Simulation summary

α-cristobalite SiO$_{2}$(101) with a single-silanol density of 4.9 nm⁻², band of the bend of OH bonded to Si (mixed with the Si-O stretch of OH bonded to Si; the lower in wavenumber of 2 such; 2 modes per cell) at the reacting site before the step O-H* + MoOCl4 → O-MoOCl3* + HCl, 1.6 nm² cell / PBEsol (remark: not checked against measurements) / integrated IR absorption intensity per cell, polarised along the surface normal: 180 km/mol
Si(100)-(2×1) with 0.5 ML OH and 0.5 ML H (one of each on every dimer, OH all on one side of the row), band of the rock of CH3 bonded to N (mixed with the rock of CH3 bonded to C; the higher in wavenumber of 2 such; 3 modes per cell) at the reacting site after the step O-H* + Hf(NEtMe)4 → O-Hf(NEtMe)3* + HNEtMe, 1.2 nm² cell / PBEsol (remark: not checked against measurements; the product may have lower forms; rough, from few k-points) / absolute IR intensity A per cell (E ∥ surface, both directions summed): 140 km/mol
β-Si$_{3}$N$_{4}$(0001) surface terminated with 6.0 NH$_{2}$ and 6.0 NH per nm², band of the torsion of NH2 bonded to N (mixed with the skeletal bend at Mo bonded to four F and two N; one mode per cell) at the reacting site after the step N-MoF5* + N2H4 → N-MoF4(NHNH2)* + HF (earlier: MoF6 binds at N-H and loses F as HF; one surface proton had also moved), 1.5 nm² cell / PBEsol (remark: not checked against measurements; the product may have lower forms; less sure, as it couples to atoms that were held; rough, from few k-points) / absolute IR intensity A per cell (E ∥ surface, both directions summed): 14 km/mol